First-principles data

- amorphous SiO2 surface with an OH density of 4.1 nm⁻², reaction O-[C3H9Si]* + TiBr4 → O-TiBr3* + [C3H9Si]Br at a full inhibitor layer of (dimethylamino)trimethylsilane (bound by SiMe3(NMe2) + H* → SiC3H9* + C2H7N; 2.8 per nm²), 1.45 nm² supercell: r2SCAN+rVV10 (remark: one patch of a glass that a learned potential made; the slab has a lower form) length of the reacting Si–Br bond in the transition-state structure 2.85 Å, length of the reacting Ti–O bond in the transition-state structure 1.99 Å, length of the reacting Si–O bond in the transition-state structure 2.43 Å, length of the reacting Ti–Br bond in the transition-state structure 2.51 Å
- bare Cu(100), reaction [C6H6N]* + MoCl5 → Cl* + [C6H6N]MoCl4* at a full inhibitor layer of aniline (bound by aniline → C6H6N* + ½ H2; 3.9 per nm²), 1.01 nm² cell: r2SCAN+rVV10 Bader net atomic charge of the reacting Cu at the saddle point 0.17 e, Bader net atomic charge of the reacting N at the saddle point -1.18 e, Bader net atomic charge of the reacting Mo at the saddle point 1.81 e, Bader net atomic charge of the reacting Cl at the saddle point -0.56 e
- clean TiN (100) facet, reaction AlHMe2 → C2H6Al* + H* (by C-H scission, on the surface's metal atoms; AlHMe2 = hydridodimethylaluminium) at a full inhibitor layer of aniline (bound by aniline → C6H6N* + ½ H2; 4.5 per nm²), 1.78 nm² supercell: r2SCAN+rVV10 (remark: an unconfirmed saddle) Bader net atomic charge of the reacting C at the saddle point -1.11 e, Bader net atomic charge of the reacting H at the saddle point -0.22 e
- amorphous HfO2 surface with an OH density of 6.7 nm⁻², reaction Hf(NEtMe)4 → HfC12H32N4(H)* (in which the surface's O-H bond parts, with what it took from the surface in brackets; Hf(NEtMe)4 = tetrakis(ethylmethylamido)hafnium) at a full inhibitor layer of trimethoxy(propyl)silane (bound by Si(nPr)(OMe)3 + H* → SiC5H13O2* + CH4O; 2.5 per nm²), 1.19 nm² surface unit cell, gas-phase pressure of 10 Pa: transition-state theory on ωB97M-V//r2SCAN+rVV10 (remark: not checked against measurements; an unconfirmed saddle; one patch of a glass that a learned potential made; other bonds change too; with estimated vibrations) log10(k_−1/s⁻¹) for the reverse step at 250 °C 1.6
- clean W(110) surface, reaction Ru(tmm)(CO)3 → C7H5O3Ru* + H* (by C-H scission; Ru(tmm)(CO)3 = tricarbonyl(trimethylenemethane)ruthenium) at a full inhibitor layer of acetylacetone (enol) (bound by Hacac → C5H7O2* + ½ H2; 2.7 per nm²), 1.48 nm² surface unit cell, gas-phase pressure of 10 Pa: transition-state theory on optB88-vdW//r2SCAN+rVV10 (remark: not checked against measurements; an unconfirmed saddle; the top may be a constrained point on the way into the layer; with estimated vibrations) Arrhenius activation energy referenced to the adsorbed state at 250 °C 2.37 eV, base-10 logarithm of the unimolecular rate constant from the adsorbed state in s⁻¹ at 250 °C -12.5, log10(k_−1/s⁻¹) for the reverse step at 250 °C 8.1, log10 of the reaction probability per surface collision at 250 °C -25.6
- hydroxylated rutile SnO2(110), with 4.7 terminal OH and 4.7 bridging OH per nm², reaction Ru(dmbd)(CO)3 → Ru(dmbd)(CO)2* + CO (Ru(dmbd)(CO)3 = tricarbonyl(2,3-dimethylbutadiene)ruthenium), 1.29 nm² cell: r2SCAN+rVV10 (remark: sensitive to the slab's thickness) length of the new Ru-O bond in the product 2.25 Å
- amorphous Al2O3 surface with an OH density of 7.2 nm⁻², bis(acetylacetonato)dioxomolybdenum adsorbed on a full inhibitor layer of bis(dimethylamino)dimethylsilane (bound by SiMe2(NMe2)2 + H* → SiC4H12N* + C2H7N; 1.8 per nm²), 1.11 nm² supercell: transition-state theory on rev-vdW-DF2//r2SCAN+rVV10 (remark: not checked against measurements; crowded by its periodic images; one patch of a glass that a learned potential made; the slab has a lower form; with estimated vibrations) log10 k_des (k_des in s⁻¹) for desorption of the intact molecule at 150 °C 11.8
- bare Ru(0001), tricarbonyl(trimethylenemethane)ruthenium adsorbed on a full inhibitor layer of (dimethylamino)dimethyl(3,3,3-trifluoropropyl)silane (bound by SiMe2(C2H4CF3)(NMe2) → SiC7H15NF3* + ½ H2; 1.9 per nm²), less one molecule per cell,, 1.57 nm² cell: r2SCAN+rVV10 d(C_ads–Ru_surf), shortest 2.26 Å, vertical position of the precursor's Ru atom relative to the topmost non-hydrogen atom of the unperturbed layer, positive above -1.3 Å, net QTAIM (Bader) charge of the adsorbed species -0.22 e
- clean Ta(110) surface, MoF6 adsorbed, 1.23 nm² supercell: RPBE//r2SCAN+rVV10 (remark: not checked against measurements; the adsorbed molecule has a nearly broken bond) molecular adsorption energy (negative if bound) -2.21 eV